Q: What does HSE06+D3 give for AlCrO2Cl2 (#25)?
A: The calculated band gap is 3.76 eV.

Q: What does GGA-PBEsol give for TaZn7 (#225)?
A: The bulk modulus is 113 GPa.

Q: What does DFT-LDA give for Sr6ZrO8 (#225) (remark: doubtful: it includes the strain energy of another functional's geometry)?
A: The energy of formation is -3.29 eV/atom.

Q: What does MACE-MPA-0 (machine-learned potential) give for MgAg2SiSSe3 (#8)?
A: The shear modulus (Hill average) is 13.05 GPa, the Young's modulus (Hill average) is 35.88 GPa, the Poisson's ratio (Hill average) is 0.374, the longitudinal speed of sound in a polycrystal is 3.824 km/s, the transverse speed of sound in a polycrystal is 1.714 km/s and the elastic Debye temperature is 196.6 K.

Task: estimate the BEEF-vdW result for Sr2AgAl (#38).
Answer: volume 33.6 Å³/atom

Q: What does r²SCAN+rVV10 give for SrCuGe3 (#107)?
A: The calculated band gap is 0.00 eV.

Q: What does GGA-PBEsol give for Cu2GaBTe4 (#82) (+1% uniaxial strain along [100], other dimensions held) (remark: doubtful)?
A: The mean electronic relative permittivity is 13.28 and the long-wavelength refractive index (mean over directions) is 3.644.

Task: estimate the HSEsol result for HfTi2AlB (#123).
Answer: calculated band gap 0.00 eV

Q: What does r²SCAN give for In4NPAs2 (#156) (+3% biaxial strain in the (10-10) plane)?
A: The lowest optical phonon at the zone centre (negative if imaginary) is 36.55 cm⁻¹.

Q: What does LDA (VWN) give for V2Se (#129)?
A: The density of states within about 0.2 eV of the Fermi level is 0.857 states/eV per atom.

Task: estimate the vdW-DF2 result for antiperovskite Sr3PbO (Pm-3m) (+1% biaxial strain in the (110) plane).
Answer: lowest optical phonon at the zone centre (negative if imaginary) 55.40 cm⁻¹

Task: estimate the r²SCAN+SOC result for Rb2GaF5 (P4/mmm) (on the lattice of K2GaF5).
Answer: calculated smallest direct gap 6.945 eV

Task: estimate the PET-OMAD-S (machine-learned potential) result for In4NSb2As (#25).
Answer: longitudinal speed of sound in a polycrystal 3.643 km/s, transverse speed of sound in a polycrystal 1.764 km/s and elastic Debye temperature 196.1 K

Q: What does HSE06+BSE give for LuAgF4 (#123)?
A: The reflectance at 589 nm is 6.087 % and the refractive index at 589 nm is 1.655.

Task: estimate the DFT-LDA result for MgAuO2 (#12) (remark: doubtful: it includes the strain energy of another functional's geometry).
Answer: energy of formation -1.51 eV/atom

Measurements on Na2S (Fm-3m) find a C11 of 81.4 GPa (antifluorite), a C12 of 33.4 GPa (antifluorite) and a C44 of 21.3 GPa (antifluorite).
Task: estimate the PET-OMAD-S (machine-learned potential) result for antifluorite disodium sulfide.
Answer: shear modulus (Hill average) 15.95 GPa, Young's modulus (Hill average) 40.27 GPa, elastic constant C11 50.78 GPa, elastic constant C12 16.93 GPa, elastic constant C44 15.34 GPa and Poisson's ratio (Hill average) 0.262